the reaction RuH* → Ru* + H* on Al/Ru-terminated RuAl(110) was studied in rev-vdW-DF2 (remark: this method puts whole depositions too far uphill), where its reaction energy relative to isolated adsorbed species, without coadsorbate interactions equals -0.38 eV.

Within HSE06-D3(BJ)//r²SCAN+rVV10, the reaction La-O-H* + ZnEt2 → La-O-ZnEt* + C2H6 (next cycle's ligand exchange; following O-H* + LaCp3 → O-La(C5H5)2* + CpH and then O-La(C5H5)2* + H2O → O-La(C5H5)(OH)* + CpH and then O-La(C5H5)(OH)* + H2O → O-La(OH)2* + CpH; the grafted La is bonded to two O and two OH of the surface) on α-cristobalite SiO2(101) with 4.9 single silanols per nm² (1.63 nm² cell) (remark: not checked against measurements; the starting surface has a lower form) is found to have an overall reaction energy ΔE (isolated reactants → isolated products) of -2.24 eV, an E(adsorbed products before desorption) − E(separated reactants) of -2.55 eV and a ΔE_des (gaseous product) of 0.31 eV.

splitting of HCOOH* into HCO* and OH* on the (111) face of iridium with preadsorbed chlorine at 7.8 × 10¹⁴ cm⁻² (cell cross-section 1.03 nm^2) was studied in r²SCAN+rVV10//rev-vdW-DF2 (remark: not checked against measurements; the layer rearranges into a higher form than its reference, and a lower one may exist; the search may have missed a lower arrangement of the layer), where its reaction energy relative to isolated adsorbed species, without coadsorbate interactions equals 0.62 eV.

N2O* → N2* + O* on Ru(0001) at an hfac precoverage of 1.3 nm⁻² (1.59 nm² cell, hfac: hexafluoroacetylacetonate) was studied in optB88-vdW//rev-vdW-DF2 (remark: not checked against measurements), where its reaction energy relative to isolated adsorbed species, without coadsorbate interactions equals -3.13 eV.

Within r²SCAN+rVV10, the etch step (*Si)2(*SiH)SiH + Br(g) → (*Si)2(*SiH)Si• + HBr(g) (Br• taking H) on H/Si(100)-(2×1) with H-Si-Si-H dimers (supercell cross-section 1.18 nm²) (remark: not checked against measurements; the product is barely a minimum; without the halogen atom's spin-orbit coupling) is found to have a ΔE_rxn from isolated reactants to adsorbed products (before desorption) of -0.81 eV.

Within HSE06-D3(BJ)//r²SCAN+rVV10, the reaction PH2* + H* → PH* + H2(g) (elimination from an adsorbed fragment; the group's H leaves with the other site's H) at the two atoms of one dimer (Ge-PH2 and Ge-H) on Ge(001)-(2×1):H surface, apart from the reacting sites (periodic surface cell, 2.56 nm²) (remark: not checked against measurements) is found to have a reaction energy including product desorption, at the best site found of 1.16 eV.

The etch step (*N)3Si(NH2) + HCl(g) → (*N)2SiCl(NH2) + *NH (HCl breaking the Si-N back bond) on β-Si3N4(10-10) with NH2 and NH coverages of 4.5 and 4.5 nm⁻² (supercell cross-section 1.32 nm²) was studied in HSE06-D3(BJ)//r²SCAN+rVV10 (remark: not checked against measurements), where its energy change on forming the product from the separated reactants equals 0.48 eV and its energy of reaction from isolated reactants to product at the most favorable site sampled equals 0.37 eV.

Within RPBE//r²SCAN+rVV10, the etch step (*Si)2GeCl2 → the surface without it + GeCl2(g) (GeCl2 leaving; once the site has reacted with 1 HCl) on (2×1) Si0.5Ge0.5(100) with one chlorine atom chemisorbed on each atom of the surface dimers (at the Ge that starts bonded to Cl at 2.17, Cl at 2.19, Si at 2.41 and Si at 2.43 Å, whose 2.43 Å bond breaks, whose 2.41 Å bond breaks, 1.22 nm² cell) (remark: r2SCAN+rVV10 missed its lab check on desorption; includes the strain of a crowded layer; one random arrangement of the alloy) is found to have a ΔEr (final state: separated products) of 0.25 eV and an E_des of the gaseous product of -0.53 eV.

TiF4* + H* -> TiF3* + HF* on Si/Ti-terminated C54 TiSi2 (131) (lattice parameters a < b < c) was studied in RPBE//rev-vdW-DF2 (remark: this method puts whole depositions too far uphill), where its reaction energy relative to isolated adsorbed species, without coadsorbate interactions equals 0.45 eV.

Within optB88-vdW//rev-vdW-DF2, the reaction Si2H6* → SiH3SiH2* + H* on Si-terminated TaSi2(10-12) precovered with 7.9 Br per nm² (1.53 nm² cell) (remark: not checked against measurements; the surface itself rearranges; it may split as it lands; an adsorbed state may be short-lived; the layer has a lower arrangement that the search missed; may include a further rebuilding of the surface) is found to have a reaction energy relative to isolated adsorbed species, without coadsorbate interactions of 0.67 eV.

Within r²SCAN+rVV10//rev-vdW-DF2, Si2H6* dissociation to 2 SiH3* on Mo(321) pre-covered with 5.4 Si atoms/nm² (cell cross-section 1.11 nm^2) (remark: not checked against measurements; an adsorbate has partly split; it may split as it lands; an adsorbed state may be short-lived) is found to have a reaction energy relative to isolated adsorbed species, without coadsorbate interactions of -1.01 eV.

Within r²SCAN+rVV10//rev-vdW-DF2, the surface reaction AlI4* → AlI3* + I* over θ-CuAl2(101) (Al/Cu termination) (remark: this method puts whole depositions too far uphill) is found to have a reaction energy relative to isolated adsorbed species, without coadsorbate interactions of -1.21 eV.

the cleavage of CF3C(O)CHC(CF)O* into CF2C(O)CHC(CF)O* and F* on Al/Cu-terminated η2-CuAl(001) (setting with b shortest and a longest) was studied in optB88-vdW//rev-vdW-DF2 (remark: not checked against measurements), where its reaction energy relative to isolated adsorbed species, without coadsorbate interactions equals -1.69 eV.

Within r²SCAN+rVV10//rev-vdW-DF2, the dissociation of adsorbed EtCpH into adsorbed EtCp and H on Rh(100) (EtCpH: 1-ethylcyclopentadiene) (remark: not checked against measurements) is found to have a reaction energy relative to isolated adsorbed species, without coadsorbate interactions of -0.87 eV.

Within RPBE//r²SCAN+rVV10, the ligand transfer F* + ZrCl4 → Cl* + ZrFCl3, which hands Cl to a top Zn atom (originally bonded to 4 F and 1 O) on fluorinated wurtzite ZnO(10-10), with 11.9 F per nm² (1.34 nm² cell) (remark: not checked against measurements; the surface is metastable, as it has a lower form) is found to have an overall reaction energy, separated reactants to separated products of -0.62 eV, an energy of reaction from the isolated reactants to the adsorbed products, without desorption of 0.06 eV and an E_des(product) of -0.68 eV.

The reaction Al(CH3)2* → AlCH3* + CH3* (decomposition of an adsorbed fragment; the group's CH3 moves to a surface Ga atom that is bonded to its site, and its Al atom bonds to a surface As atom that is two bonds from its site) at two bonded surface atoms (Ga-CH3 and As-Al(CH3)2) on otherwise clean GaAs(110) (1.35 nm² cell) was studied in r²SCAN+rVV10 (remark: not checked against measurements; the initial surface has a lower form; the surface rearranged as it relaxed), where its energy change of the reaction equals 0.24 eV and its reaction energy to the product, at the best site found equals 0.18 eV.

Within r²SCAN+rVV10//rev-vdW-DF2, the surface reaction cyclo[CH(CH3)CH2N(CH3)2SiHO](ads) → SiHOCH(CH2N(CH3)2)(CH3)(ads) on Ni(111) (remark: not checked against measurements) is found to have a reaction energy relative to isolated adsorbed species, without coadsorbate interactions of 0.12 eV.

The reaction Ge-S + NH3 → Ge-NH2 + H-S of one molecule with one Ge-S bond in GeS2 in non-crystalline form (one bond chosen for product stability, 2.42 Å long, coordination 2 S at the attacked Ge and 2 Ge at the leaving S, angle at that S 89°) was studied in r²SCAN+rVV10 (remark: this method missed its lab check on reaction energies; a learned potential made the glass; other bonds change too; includes a lasting rearrangement of the glass; the search may have missed a lower form), where its ΔrE relative to the infinitely separated molecule and glass, negative if exoergic equals -0.09 eV.

Within r²SCAN+rVV10//rev-vdW-DF2, the reaction N2* → 2 N* on Pt(111) (remark: not checked against measurements) is found to have a reaction energy relative to isolated adsorbed species, without coadsorbate interactions of 0.38 eV.

Hf(CH3)2* + H* -> Hf(CH3)* + CH4* on Hf/N-terminated HfN (100) was studied in rev-vdW-DF2 (remark: this method puts whole depositions too far uphill), where its reaction energy relative to isolated adsorbed species, without coadsorbate interactions equals 1.09 eV.

Within rev-vdW-DF2 on r²SCAN+rVV10 geometries, the reaction Si-O + CH3OH → Si-OCH3 + H-O of one molecule with one Si-O bond in organosilicate glass (SiCOH) with CH2 as a quarter of its bridges (modelled as Si32C16O48H32) (at one 1.62 Å bond picked as typical, with the attacked Si bonded to 3 O and 1 C, and the leaving O to 2 Si at an angle of 133° to the bond) (remark: the same calculation in r2SCAN+rVV10 missed its lab check on reaction energies; the glass is a bond-switching model) is found to have a ΔrE relative to the infinitely separated molecule and glass, negative if exoergic of 1.02 eV.

Within RPBE//r²SCAN+rVV10, the ligand transfer O* + NbCl5 → O-NbCl4* + Cl*, which hands Cl to a top In atom (originally bonded to 5 O) on clean (111) surface of bixbyite In2O3 (1.78 nm^2 surface supercell) (remark: not checked against measurements; a halogen has also taken the site of a surface O) is found to have an energy of reaction at the most stable site found, referenced to the separated reactants of -1.81 eV.

Within rev-vdW-DF2, the reaction CH2* → CH* + H* on Si-terminated IrSi(011) (axes b < a < c) precovered with 7.6 Si per nm² (cell cross-section 1.57 nm^2) (remark: not checked against measurements) is found to have a reaction energy relative to isolated adsorbed species, without coadsorbate interactions of -0.45 eV.

Within rev-vdW-DF2//r²SCAN+rVV10, the ligand transfer F* + CCl4 → Cl* + CFCl3, which hands Cl to a top Ga atom (originally bonded to 3 F and 2 O) on fluorinated β-Ga2O3(010), with 11.6 F per nm² (1.37 nm² cell) (remark: not checked against measurements; the ligand ends on another atom; the surface is metastable, as it has a lower form) is found to have a ΔE_rxn from the most strongly bound state found to the separated products of 0.45 eV.

Within r²SCAN+rVV10, the etch step (*C)3Si• + SF4(g) → (*C)3SiF + SF3(g) (the dangling bond taking F from SF4) on 4H-SiC(0001):H (1 H per top Si) (supercell cross-section 0.98 nm²) (remark: not checked against measurements; a structure isn't fully relaxed; on the hexagonally stacked one of this polytype's two terraces) is found to have an overall reaction energy (isolated reactants to isolated products) of -2.56 eV and an E_des of the gaseous product of 0.24 eV.

the surface reaction MoBr(ads) → Mo(ads) + Br(ads) on hexagonal MoSi2(10-11) with Si termination was studied in optB88-vdW//rev-vdW-DF2 (remark: this method puts whole depositions too far uphill; the surface itself rearranges), where its reaction energy relative to isolated adsorbed species, without coadsorbate interactions equals 0.69 eV.

Within PBE0-D3(BJ) on r²SCAN+rVV10 geometries, the reaction La-O + CH3OH → La-OCH3 + H-O of one molecule with one La-O bond in LaAlO3 in non-crystalline form (3-bond average, typical sites) (remark: the same calculation in r2SCAN+rVV10 missed its lab check on reaction energies; a learned potential made the glass; the search is unsure in glasses with a metal; many such bonds gave no path; at some sites the attacked bond doesn't fully break; at some sites it includes a lasting rearrangement of the glass) is found to have a ΔrE relative to the infinitely separated molecule and glass, negative if exoergic of 1.54 eV.

Within r²SCAN+rVV10//rev-vdW-DF2, the reaction SiH4* → SiH3* + H* on Ni-terminated δ-Ni2Si(100) (axes b < a < c) precovered with 5.7 Cl per nm² (1.05 nm² cell) (remark: not checked against measurements) is found to have a reaction energy relative to isolated adsorbed species, without coadsorbate interactions of -0.20 eV.

Within PBE0-D3(BJ) on r²SCAN+rVV10 geometries, the reaction Zn-O + NH3 → Zn-NH2 + H-O of one molecule with one Zn-O bond in amorphous ZnSnO3 (at one 2.01 Å bond picked for a low transition state, with the attacked Zn bonded to 4 O, and the leaving O to 2 Sn and 1 Zn at angles of 98° and 132° to the bond) (remark: the same calculation in r2SCAN+rVV10 missed its lab check on reaction energies; a learned potential made the glass; other bonds change too; the search is unsure in glasses with a metal; the energy may include a settling of the glass) is found to have a ΔrE relative to the infinitely separated molecule and glass, negative if exoergic of 0.48 eV.

The reaction O-H* + O-ZrCl3* → (O)2ZrCl2* + HCl (later ligand exchange; following O-H* + ZrCl4 → O-ZrCl3* + HCl; the grafted Zr is bonded to two O and one OH of the surface) on hydroxylated monoclinic HfO2 (-111) with terminal and bridging OH densities of 2.3 and 2.3 nm⁻² respectively (slab area 1.31 nm² per cell) was studied in rev-vdW-DF2//r²SCAN+rVV10 (remark: not checked against measurements), where its ΔE_rxn (to separated products) equals 1.89 eV, its E_rxn to the separated products, at the best site found equals 1.75 eV, its reaction energy with the products still adsorbed equals 1.33 eV and its ΔE_des (gaseous product) equals 0.56 eV.

Within r²SCAN+rVV10, the ligand transfer O* + BF3 → O-BF2* + F*, which hands F to a top Sn atom (originally bonded to 5 O) on pristine rutile SnO2(110) (1.29 nm^2 surface supercell) (remark: not checked against measurements; sensitive to the slab's thickness) is found to have an energy of reaction at the most stable site found, referenced to the separated reactants of -1.84 eV.

Within optB88-vdW//rev-vdW-DF2, the reaction iPr-dad* → CH3CH(CH3)NCHCH* + CH3CH(CH3)N* on Ni/Si-terminated NiSi(010) (axes b < a < c) (iPr-dad: 1,4-diisopropyl-1,4-diazabutadiene) (remark: not checked against measurements) is found to have a reaction energy relative to isolated adsorbed species, without coadsorbate interactions of -0.99 eV.